Calculated properties

| compound | case | functional | shortest bond length C-C [Å] | longest bond length C-C [Å] | height above the adsorbate-free surface's top heavy atom [Å] |
|---|---|---|---|---|---|
| α-cristobalite SiO2(101) with 4.9 single silanols per nm² | C atom (in a molecule with no bond to the surface; bonded to 4 C) of intact adsorbed dicobalt hexacarbonyl tert-butylacetylene, coverage 0.61 per nm² | r²SCAN+rVV10 | 1.50 | 1.54 | 3.2 |